Computed values

* Ca3In2Si3O12 garnet, N_O: r²SCAN with HSE06 band edges E(+1/+2) - E_VBM 1.27 eV, E_CBM - E(+1/+2) 4.39 eV, E(0/+1) - E_VBM 1.90 eV, E_CBM - E(0/+1) 3.76 eV, E(-1/0) - E_VBM 2.98 eV, E_CBM - E(-1/0) 2.69 eV
* F1 O3 Se1 Y1 (P21/m, No. 11), F_i: r²SCAN with HSE06 band edges E(-1/0) - E_VBM 1.27 eV, E_CBM - E(-1/0) 4.23 eV
* C9H5N3 (P21/c, No. 14), O_N, atomic position 4e: 0.27, 0.08, 0.11: r²SCAN+rVV10 with HSE06 band edges (remark: further charges may be stable) E(0/+1) - E_VBM 1.25 eV, E_CBM - E(0/+1) 1.88 eV
* dicopper oxide (Cu2O) (Pn-3m, No. 224), V_O–N_O pair: DFT (r2SCAN) E(-1/0) - E_VBM 0.15 eV